Simulation summary

With r2SCAN meta-GGA, we obtain for Ge (Fd-3m) with Bi on 1.56% of the Ge sites (6.8×10²⁰ cm⁻³) (periodic array of neutral dopants, at the undoped r2SCAN lattice) (remark: not checked against measurements; rough, as the carriers share unlike valleys) a computed E_g(strained) − E_g(unstrained) for the dopant-induced lattice strain alone of -0.054 eV.
Calculations on GaAs (F-43m) with Ge on 1.56% of the As sites (3.4×10²⁰ cm⁻³) (periodic array of neutral dopants, at the undoped r2SCAN lattice) with r2SCAN meta-GGA (remark: not checked against measurements) yield a computed E_g(strained) − E_g(unstrained) for the dopant-induced lattice strain alone of -0.002 eV.
With r2SCAN meta-GGA, we obtain for silicon (space group Fd-3m) substitutionally doped with gallium to 9.2×10²⁰ atoms/cm³ (1.85 atomic percent) (periodic dopants in charge state q = 0, undoped lattice parameters from r2SCAN) (remark: not checked against measurements) a computed E_g(strained) − E_g(unstrained) for the dopant-induced lattice strain alone of 0.004 eV.
Calculations on diamond-cubic Si (Fd-3m) with 3.12% of its atoms replaced by Bi (1.5×10²¹ cm⁻³) (periodic dopants in charge state q = 0, undoped lattice parameters from r2SCAN) with r2SCAN meta-GGA (remark: not checked against measurements) yield a computed E_g(strained) − E_g(unstrained) for the dopant-induced lattice strain alone of 0.036 eV.
With r2SCAN meta-GGA, we obtain for silicon (space group Fd-3m) substitutionally doped with germanium to 2.3×10²⁰ atoms/cm³ (0.463 atomic percent) (periodic dopants in charge state q = 0, undoped lattice parameters from r2SCAN) (remark: not checked against measurements; the relaxation didn't fully converge) a computed E_g(strained) − E_g(unstrained) for the dopant-induced lattice strain alone of 0.001 eV.
Calculations on germanium (space group Fd-3m) substitutionally doped with tellurium to 6.8×10²⁰ atoms/cm³ (1.56 atomic percent) (periodic dopants in charge state q = 0, undoped lattice parameters from r2SCAN) with r2SCAN meta-GGA (remark: not checked against measurements; rough, as the carriers share unlike valleys) yield a computed E_g(strained) − E_g(unstrained) for the dopant-induced lattice strain alone of -0.054 eV.
Calculations on diamond-cubic Si (Fd-3m) with 3.12% of its atoms replaced by In (1.5×10²¹ cm⁻³) (periodic dopants in charge state q = 0, undoped lattice parameters from r2SCAN) with r2SCAN meta-GGA (remark: not checked against measurements) yield a computed E_g(strained) − E_g(unstrained) for the dopant-induced lattice strain alone of 0.030 eV.
Calculations on germanium (space group Fd-3m) substitutionally doped with bismuth to 8.1×10²⁰ atoms/cm³ (1.85 atomic percent) (periodic dopants in charge state q = 0, undoped lattice parameters from r2SCAN) with r2SCAN meta-GGA (remark: not checked against measurements; rough, as the carriers share unlike valleys) yield a computed E_g(strained) − E_g(unstrained) for the dopant-induced lattice strain alone of -0.062 eV.
With r2SCAN meta-GGA, we obtain for silicon (space group Fd-3m) substitutionally doped with nitrogen to 7.7×10²⁰ atoms/cm³ (1.56 atomic percent) (neutral dopants in a periodic supercell, lattice constants fixed at the undoped r2SCAN values, 3m site symmetry) (remark: not checked against measurements; another form is close in energy, and other methods may prefer it) a computed E_g(strained) − E_g(unstrained) for the dopant-induced lattice strain alone of -0.023 eV.
Calculations on germanium (space group Fd-3m) substitutionally doped with gallium to 6.8×10²⁰ atoms/cm³ (1.56 atomic percent) (periodic dopants in charge state q = 0, undoped lattice parameters from r2SCAN) with r2SCAN meta-GGA (remark: not checked against measurements) yield a computed E_g(strained) − E_g(unstrained) for the dopant-induced lattice strain alone of 0.000 eV.
Calculations on Ge (Fd-3m) with N on 1.85% of the Ge sites (8.1×10²⁰ cm⁻³) (periodic array of neutral dopants, at the undoped r2SCAN lattice) with r2SCAN meta-GGA (remark: not checked against measurements) yield a computed E_g(strained) − E_g(unstrained) for the dopant-induced lattice strain alone of 0.056 eV.
With r2SCAN meta-GGA, we obtain for bulk GaAs (F-43m) in which 1.56% of the gallium sites are occupied by beryllium (impurity density 3.4×10²⁰ cm⁻³) (periodic dopants in charge state q = 0, undoped lattice parameters from r2SCAN) (remark: not checked against measurements) a computed E_g(strained) − E_g(unstrained) for the dopant-induced lattice strain alone of 0.036 eV.